Crystal & Space group & Case & Theory & Clean-limit coherence length (r2SCAN, with any SOC correction) [nm] & r2SCAN pairing gap variation over the Fermi surface, with spin-orbit correction if any [%] & Electron–phonon coupling constant times mean square phonon energy (r2SCAN, including any spin–orbit correction) [meV²] & Thermodynamic critical field μ₀H_c(T = 0 K) [mT] \\
\hline
Hf$_3$Nb$_3$Sb$_2$ & R32, #155 & spin-orbit: if heavy & Eliashberg theory (on r²SCAN's linear response, with PBEsol's spin-orbit correction) & 23 & 28 & 202 & 134 \\